Compound  Space group  experiment  Method  Result
Na4CaSi2Te6  C2  -  r2SCAN+rVV10  mean Bader basin volume (Na) 10.3 Å³; mean Bader basin volume (Ca) 15.0 Å³; mean Bader basin volume (Si) 15.8 Å³; mean Bader basin volume (Te) 50.5 Å³
G-type Ce₂Si₂O₇  -  density = 4.84 g/cm³ (type G (pseudo-orthorhombic, P21/n), powder, X-ray density)  r2SCAN+U  shear modulus 35.7 GPa; Young's modulus 94.2 GPa; Poisson ratio 0.32; density 4.79 g/cm³; hydrostatic bulk modulus 83.2 GPa; universal anisotropy index 1.6